Simulation summary

We ran DFT (PBEsol) on Pd2AgRu (Fm-3m) (remark: doubtful: the cell is unstable against strain in DFT) and found that its stiffness matrix element C11 is 151.6 GPa, its stiffness matrix element C12 is 195.7 GPa and its stiffness matrix element C44 is 102.5 GPa.